At the DD-PBE0 on HSE06 geometries level, a complex of a fluorine interstitial defect and a fluorine-for-carbon substitution (F_i–F_C) in 4H-SiC (4H polytype, charge +1, spin 1/2, on the quasi-cubic site of C, about C1 symmetry, nucleus: C with 4 Si at 1.88 to 1.89 Å, 6.52 Å from the atom with the most spin) (remark: probably depends on the cell's size) shows an isotropic ¹³C hyperfine coupling constant of 17.0 MHz, a dipolar part of the ¹³C hyperfine interaction, (A∥ − A_iso)/2 of 0.76 MHz and a Voronoi atomic spin population ρ of 0.010 electrons.